Computed values

When NbRu3Ni2Al4 in Amm2 is calculated with optB86b-vdW, the density of states N(E) averaged over approximately EF ± 0.2 eV is 0.533 states/eV per atom.